SiH2OC(CH3)(CHC(CH3)(O)) adsorbed on Ru(10-15) / rev-vdW-DF2 (remark: this method missed its lab check; some starts fell apart, so it may be short-lived) / energy of formation from CH4(g), H2O(g), SiH4(g) and H2(g): 0.72 eV
CHNH2 adsorbed on Mo(321) / RPBE//rev-vdW-DF2 (remark: the same calculation in rev-vdW-DF2 missed its lab check) / energy of formation from CH4(g), NH3(g) and H2(g): 1.07 eV
interstitial Cl in amorphous InGaZnO4 (cooled at 3 K/ps), at a site where it rests at charge -1 as a chloride ion, with Cl bonded to Ga at 2.47 Å, Zn at 2.79 Å, Zn at 2.81 Å, Fermi level at the conduction band minimum, against ½Cl2 / HSE06 (relaxed in HSE06) (remark: a learned potential made the glass; not checked against measurements; one site in one model) / E^f (q = -1): -0.25 eV
F occupying the oxygen site in amorphous 2:3:1 In-Ga-Zn oxide, at an O site originally bonded to Ga at 1.94 Å, Ga at 2.06 Å, In at 2.23 Å, In at 2.37 Å, Fermi level at the conduction band minimum, against ½F2 and ½O2 / r²SCAN (remark: a learned potential made the glass; not checked against measurements; one site in one model) / E^f (q = +1): -0.98 eV / E^f (q = -1): 0.91 eV
substitutional nitrogen impurity (N_O) in amorphous In2O3, at an O site originally bonded to In at 2.09 Å, In at 2.14 Å, In at 2.17 Å, Fermi level at the conduction band minimum, against ½N2 and ½O2 / DD-PBE0 (remark: a learned potential made the glass; not checked against measurements, and a related check on crystals missed; a single hole may be bound too weakly; one site in one model) / E^f (q = 0): 4.36 eV
CH3CH2CH2C adsorbed on the silicon-terminated (021) face of the C49 polymorph of TiSi2 (a axis shortest, b axis longest) / r2SCAN+rVV10//rev-vdW-DF2 (remark: the same calculation in rev-vdW-DF2 missed its lab check) / E_f (vs. CH4(g), H2(g)): 2.78 eV
CH2CC adsorbed on Rh(211) / optB88-vdW//rev-vdW-DF2 (remark: the same calculation in rev-vdW-DF2 missed its lab check) / E_f (vs. CH4(g), H2(g)): 2.62 eV
interstitial Cl in a non-crystalline In-Ga-Zn mixed oxide (In:Ga:Zn = 5:1:6 by moles of metal), at a site where it rests at charge -1 as a chloride ion, with Cl bonded to Zn at 2.32 Å, Zn at 2.38 Å, In at 2.97 Å, Fermi level at the conduction band minimum, against ½Cl2 / HSE06 (remark: a learned potential made the glass; not checked against measurements; one site in one model) / E^f (q = -1): -0.49 eV
H_i near the a-Al2O3/a-SiO2 interface, 5.1 Å into the amorphous SiO2 from interface 1, bonded to 1 O at charge +1, bonded to 1 Si at charge -1, Fermi level at the VBM of amorphous Al2O3, against H2 molecules / r²SCAN (remark: one site in one model; its depth differs with its charge; not checked against measurements) / defect formation energy E_f for q = +1: -1.82 eV / defect formation energy E_f for q = -1: 3.85 eV
AlCpCl adsorbed on Al-terminated RuAl(100) / rev-vdW-DF2 (remark: this method missed its lab check) / formation energy relative to Al(s), CH4(g), HCl(g) and H2(g): 3.58 eV